Computed values

Formula & Symmetry & Functional & Volume [Å³/atom] \\
\hline
GaRh$_2$BaAs & I4mm, #107 & r2SCAN & 21 \\